Simulation summary

Compound; Symmetry; Case; Functional; Remark; Result
vanadium tantalum titanium carbide VTa4TiC6; P-3m1; -; PBEsol; -; softest optical mode frequency at q = 0 (negative if unstable) 77.76 cm^-1
half-Heusler AsIrTi; -; -; LDA; -; bulk modulus B 197 GPa
yttrium nickel telluride Y2Ni2Te; P-6m2; -; HSE06; doubtful: it includes the strain energy of another functional's geometry; formation energy from the elements -0.84 eV per atom
ZrTi2S3Se3; P3m1; -; r2SCAN+D3(BJ); -; formation energy from the elements -1.53 eV per atom
Ta-V compound Ta3V2; I4/mmm; -; HSEsol; -; softest optical mode frequency at q = 0 (negative if unstable) 52.89 cm^-1
S3SeTeZn5; R3m; biaxially strained by -1.5% in the (10-10) plane; HSE12s; -; "calculated minimum direct band gap 1.236 eV; strain energy per atom 3.877 meV/atom; average in-plane stress (tensile positive) -1.879 GPa"
Bi2BrO4Tm; P4/mmm; -; PBEsol+U; doubtful: the run may have ended in a false, metastable or unconverged electronic or spin state; calculated E_gap 0.00 eV
AsMo3P2; R32; -; HSE06; doubtful: it includes the strain energy of another functional's geometry; formation energy from the elements -0.58 eV per atom
lead tin sulfide Pb3SnS4; R-3m; -; SG4; without LO-TO splitting; ω_max(Γ) 234 cm^-1
Mg2STe4Zn3; R3m; -; CAM-B3LYP; -; calculated E_gap 4.60 eV
zirconium niobium nitride Zr2NbN3; P-3m1; -; PBEsol; -; volume per atom 11.3 A^3/atom
yttrium indium selenide YInSe2; R3m; -; PBEsol; "doubtful: it relaxed to a cell whose proportions differ from the given one's by over 8%; without LO-TO splitting"; ω_max(Γ) 197 cm^-1
Ge2In2Te7; Fd-3m; -; TM; -; DOS within ~0.4 eV of EF 0.774 states/eV per atom
Sr2GeO4; I4/mmm; +2% biaxial strain in the (001) plane, other dimensions held; PBEsol; without LO-TO splitting; ω_max(Γ) 551 cm^-1
Ga4S3Te; P3m1; -; PET-MAD-S 1.6+D3(BJ) (machine-learned potential); -; "C44 10.78 GPa; Poisson's ratio νH in the Hill approximation 0.250"
W-Mo compound WMo2; P-1; (010) in-plane biaxial strain of +3%, no out-of-plane cell relaxation; EAM (force field); -; softest optical mode frequency at q = 0 (negative if unstable) 109.8 cm^-1